{"formula": "NiTe3", "sg": "P-3m1", "case": "(02-21) surface, no spin", "xc": "r²SCAN+rVV10", "surface energy [J/m2]": 0.4}
{"formula": "chalcopyrite AgAlTe2", "xc": "HSEsol", "theoretical band gap [eV]": 2.1, "experiment": "band gap = 2.27 eV (chalcopyrite, direct)"}
{"formula": "CaFe4Ga2", "sg": "No. 136", "xc": "r2SCAN meta-GGA", "net magnetic moment [μB/atom]": 1.4}
{"formula": "LiMg2AlTeSe3", "sg": "No. 166", "xc": "r²SCAN+rVV10", "volume [Å³/atom]": 23}
{"formula": "LiBaAgSiS4", "sg": "No. 82", "xc": "r2SCAN meta-GGA", "formation energy [eV/atom]": -1.3}
{"formula": "Y6Ni23", "sg": "No. 160", "xc": "r2SCAN meta-GGA", "density [g/cm³]": 7.76, "energy above competing phases [meV/atom]": 35, "states at Fermi level [per eV per atom]": 0.75}
{"formula": "Ca3CdS4", "sg": "No. 221", "xc": "r²SCAN+rVV10", "formation energy [eV/atom]": -2.0}
{"formula": "ordered Cs0.5Rb0.5GdO2", "sg": "No. 59", "xc": "r2SCAN meta-GGA", "volume [Å³/atom]": 18}
{"formula": "RhPdBi6", "sg": "No. 59", "xc": "r2SCAN meta-GGA", "net magnetic moment [μB/atom]": 0.0}
{"formula": "NiAg27In4", "sg": "Pm-3m", "xc": "r2SCAN meta-GGA", "density [g/cm³]": 10.13, "energy above competing phases [meV/atom]": 40, "cohesive energy [eV/atom]": 2.86, "states at Fermi level [per eV per atom]": 0.31}
{"formula": "K3CuS2", "sg": "No. 214", "xc": "r2SCAN meta-GGA", "net magnetic moment [μB/atom]": 0.0}
{"formula": "Zn2InO2(BO3)", "sg": "Pbam", "xc": "HSE06 hybrid DFT", "theoretical band gap [eV]": 3.9}
{"formula": "TcSi", "sg": "No. 221", "case": "Ge at infinite dilution", "xc": "r2SCAN meta-GGA", "heat of solution of Ge on Si's site [eV]": 0.19, "heat of solution of Ge on Si's site at saturation [eV]": 0.37, "change of volume by one atom of Ge on Si's site [Å³]": 2.5}
{"formula": "Al8P6Te3", "sg": "No. 156", "xc": "HSE06 hybrid DFT", "theoretical band gap [eV]": 0.9}
{"formula": "TaCo2Ru", "sg": "No. 123", "xc": "r2SCAN meta-GGA", "largest atomic moment [μB]": 1.43, "magnetisation [T]": 0.00, "size of the spin polarisation at Fermi level [%]": 0.00, "lead of parallel spins over the best other order [meV per magnetic atom]": -63}
{"formula": "RbSrBiF6", "sg": "No. 8", "xc": "r²SCAN+U", "density [g/cm³]": 5.34, "energy above competing phases [meV/atom]": 30}